* H/TiN(100) at a coverage of 2.8 atoms/nm² on the initially bare surface, recoil ejection of TiH from the surface, individual trajectory after a 8.873 eV surface-normal kick toward the vacuum on TiH as a whole, linked to the slab by 5 Ti–N bonds, its Ti located 1.74 Å below the uppermost atom, 0.71 nm² cell at 0 K: r²SCAN molecular dynamics magnetic moment summed over the atomic spheres of the TiH at 125.8 fs 2.05 μ_B